Calculated properties

rhombohedral Ge₇Si₆C (R3m, rhombohedral)
functional: MACE-MPA-0 (machine-learned potential)
mean atomic volume: 20.5 Å³/atom

GaB₃N₂P₂, 2D slab, in-plane uniaxial ε = +2%, ⊥ shortest lattice translation
functional: vdW-DF3-opt2
remark: doubtful
IP: 5.33 eV

orthorhombic PtPdNiGa (Pmmm, orthorhombic)
functional: LDA
mean atomic volume: 13.1 Å³/atom

cubic ordered ZnS₀.₂₅Te₀.₇₅ (P4̄3m, cubic)
functional: r²SCAN
calculated electronic band gap: 1.54 eV

Mn5In (Cmmm), +1% uniaxial strain along [010]
functional: PBEsol
mean atomic volume: 12.3 Å³/atom

monoclinic HfSc₅Ru₈In₂ (P2/m, monoclinic)
functional: r²SCAN
mean atomic volume: 16.4 Å³/atom

KCdCO3H (P-6m2), on the lattice of KCdCO3F
functional: PBEsol
calculated electronic band gap: 1.19 eV

orthorhombic GaOBr (Pmmn, orthorhombic)
functional: r²SCAN+D3(BJ)
mean atomic volume: 17.6 Å³/atom